Mo(cyclo[CCHCHCHCH])Cp adsorbed on Mo(110) by r2SCAN+rVV10//rev-vdW-DF2 (remark: the same calculation in rev-vdW-DF2 missed its lab check) → formation energy (against Mo(s), CH4(g) and H2(g)) 9.54 eV
CH3C(C)C(CH2)(CH3)O/Ru(0001) by r2SCAN+rVV10//rev-vdW-DF2 (remark: the same calculation in rev-vdW-DF2 missed its lab check) → formation energy (against CH4(g), H2O(g) and H2(g)) 4.72 eV
AlF2/Rh(211) by RPBE//rev-vdW-DF2 (remark: the same calculation in rev-vdW-DF2 missed its lab check) → formation energy (against Al(s), HF(g) and H2(g)) -3.79 eV
fluorine interstitial in a-InGaZnO4, fluoride when the charge is -1, F bridging Zn, Zn and In at 2.03, 2.06 and 2.23 Å respectively, Fermi level at the CB minimum, μ_F taken from ½F2 by DFT-HSE06 (remark: a learned potential made the glass; not checked against measurements; one site in one model) → formation energy (charge -1) -3.54 eV